DFT results

Calculations on the indium osmium oxide InOsO₄ [P2/c] with DFT (r2SCAN) yield a density of 8.65 g cm⁻³, an energy above the lowest-energy combination of other phases of 22 meV atom⁻¹ and a cohesive energy of 5.03 eV atom⁻¹.

With r2SCAN+rVV10, we obtain for Nb₂SiO₇ [C2] a density of 4.45 g cm⁻³, an energy above the lowest-energy combination of other phases of 11 meV atom⁻¹ and a cohesive energy of 6.79 eV atom⁻¹.

With r2SCAN+rVV10, we obtain for the iron arsenide Fe₂As [P4/nmm] a density of 7.49 g cm⁻³, a cohesive energy of 4.35 eV atom⁻¹ and an electronic density of states at the Fermi level N(E_F) of 0.443 per eV per atom.

With DFT (r2SCAN), we obtain for the lithium iron germanide LiFeGe [F4̄3m] a density of 4.59 g cm⁻³, an energy above the lowest-energy combination of other phases of 326 meV atom⁻¹, a cohesive energy of 3.27 eV atom⁻¹ and an electronic density of states at the Fermi level N(E_F) of 0.06 per eV per atom.

Calculations on the magnesium vanadium selenide MgVSe₂ [Pmma] with r2SCAN+rVV10 yield a density of 5.02 g cm⁻³, an energy above the lowest-energy combination of other phases of 22 meV atom⁻¹ and a cohesive energy of 4.28 eV atom⁻¹.

With DFT (r2SCAN), we obtain for the indium tungsten oxide InWO₃ [P1̄] a density of 7.17 g cm⁻³, an energy above the lowest-energy combination of other phases of 36 meV atom⁻¹, a cohesive energy of 5.63 eV atom⁻¹ and an electronic density of states at the Fermi level N(E_F) of 0.23 per eV per atom.

Calculations on the tin fluoride SnF₃ [P2₁/m] with r2SCAN+rVV10 yield a density of 4.58 g cm⁻³ and a cohesive energy of 4.17 eV atom⁻¹.

In the lab, PdAs2 (pyrite, Pa-3) shows a density of 7.93 g/cm³ (single crystal, calculated from the measured unit cell). With r2SCAN+rVV10, we obtain for the palladium arsenide PdAs₂ [Pnnm] (without spin polarization) a density of 7.62 g cm⁻³, a cohesive energy of 3.85 eV atom⁻¹ and an electronic density of states at the Fermi level N(E_F) of 0.249 per eV per atom.

With r2SCAN+U, we obtain for the copper zinc vanadium oxide CuZnV₂O₆ [P1] a density of 5.48 g cm⁻³.

Calculations on C7HN [Pnma] with DFT (r2SCAN) yield a density of 1.88 g cm⁻³, an energy above the lowest-energy combination of other phases of 117 meV atom⁻¹ and a cohesive energy of 6.65 eV atom⁻¹.

With DFT (r2SCAN), we obtain for the scandium tungsten nitride ScW₂N₅ [P3̄] a density of 6.87 g cm⁻³, an energy above the lowest-energy combination of other phases of 46 meV atom⁻¹, a cohesive energy of 6.34 eV atom⁻¹ and an electronic density of states at the Fermi level N(E_F) of 0.18 per eV per atom.

With r2SCAN+rVV10, we obtain for MgSiO₂(CO₃) [P1] a density of 2.45 g cm⁻³, an energy above the lowest-energy combination of other phases of 140 meV atom⁻¹ and a cohesive energy of 5.99 eV atom⁻¹.